DFT results

LAK run on Ag2I3 (R-3c) (remark: doubtful: it includes the strain energy of another functional's geometry) finished: ΔE_f = -0.34 eV atom⁻¹
rVV10 run on AgMn3N (P-4m2) (remark: doubtful: it includes the strain energy of another functional's geometry) finished: ΔE_f = -0.05 eV atom⁻¹
SevenNet-0 (machine-learned potential) run on HfZrBa2O6 (P4/mmm) finished: ΔE_f = -3.35 eV atom⁻¹
LDA run on MoWO2S2 (P-6m2) finished: ΔE_f = -1.53 eV atom⁻¹
PBE run on YGa4N5 (R-3m) (remark: doubtful: it includes the strain energy of another functional's geometry) finished: ΔE_f = -0.24 eV atom⁻¹
PBEsol run on wurtzite aluminum phosphide finished: ΔE_f = -0.57 eV atom⁻¹ [experiment: AlP (F-43m): formation enthalpy = -166.5 kJ/mol (single crystal, 298 K)]
PET-OMat-S (machine-learned potential) run on GeSc2S2Te2 (Imm2) finished: ΔE_f = -1.01 eV atom⁻¹
PBEsol run on iron(III) tantalate (C2/m) finished: ΔE_f = -2.14 eV atom⁻¹
PBEsol run on Nb2W2As3P5 (Cm) finished: ΔE_f = -0.51 eV atom⁻¹
PBEsol run on Nb2SnTe6, two-dimensional structure finished: ΔE_f = -0.29 eV atom⁻¹
SevenNet-0+D3(BJ) (machine-learned potential) run on Zr3HfO8 (I-42m) finished: ΔE_f = -3.46 eV atom⁻¹
MACE-MPA-0 (machine-learned potential) run on Co3OsZr2 (R-3m) finished: ΔE_f = -0.34 eV atom⁻¹
r2SCAN run on VNb2Ti3N6 (Amm2) finished: ΔE_f = -1.57 eV atom⁻¹
r2SCAN+rVV10 run on Ge2Y2O5 (P-3m1) finished: ΔE_f = -2.26 eV atom⁻¹
PET-OMat-S (machine-learned potential) run on Sn2NbMo2S10 (P-3m1) (remark: doubtful: it includes the strain energy of another functional's geometry) finished: ΔE_f = -0.50 eV atom⁻¹
PW91 run on Si5C4Ge (R3m) (remark: doubtful: it includes the strain energy of another functional's geometry) finished: ΔE_f = -0.03 eV atom⁻¹
SevenNet-0 (machine-learned potential) run on Zn2Sn2Se3Te (P4/mmm) finished: ΔE_f = -0.34 eV atom⁻¹
LDA run on BiNaO2 (R-3m) finished: ΔE_f = -1.56 eV atom⁻¹
revPBE run on SnHf3O8 (I-42m) finished: ΔE_f = -2.92 eV atom⁻¹
LDA run on MgGeZn2O4 (Cm) (remark: doubtful: it includes the strain energy of another functional's geometry) finished: ΔE_f = -1.73 eV atom⁻¹
PBE run on Al6Co (I4/mmm) finished: ΔE_f = -0.16 eV atom⁻¹
PBE run on InTaS2 (P-6m2) finished: ΔE_f = -0.87 eV atom⁻¹
r2SCAN run on MoW2N3 (P-6m2) finished: ΔE_f = -0.26 eV atom⁻¹
PBE run on GaScAlN3 (P3m1) finished: ΔE_f = -0.98 eV atom⁻¹
r2SCAN run on GeSc3SbSe7 (P3m1) (remark: doubtful: it includes the strain energy of another functional's geometry) finished: ΔE_f = -1.25 eV atom⁻¹
PBEsol run on AlIn3Sc2N6 (Pmm2) finished: ΔE_f = -0.75 eV atom⁻¹
vdW-DF-cx run on LuSbBi (C2) (remark: doubtful: it includes the strain energy of another functional's geometry) finished: ΔE_f = -0.52 eV atom⁻¹
LAK run on Pb3Se2Te (C2/m), ordered, space group C2/m (remark: doubtful: it includes the strain energy of another functional's geometry) finished: ΔE_f = -0.62 eV atom⁻¹
MACE-MPA-0 (machine-learned potential) run on In2AlN3 (I-4m2) finished: ΔE_f = -0.40 eV atom⁻¹
r2SCAN run on RuVN (I-4m2) finished: ΔE_f = -0.40 eV atom⁻¹
PW91 run on PbK2PBr (Cmmm) (remark: doubtful: it includes the strain energy of another functional's geometry) finished: ΔE_f = -0.62 eV atom⁻¹
SevenNet-l3i5+D3(BJ) (machine-learned potential) run on Na2SbNbO6 (R-3) finished: ΔE_f = -2.07 eV atom⁻¹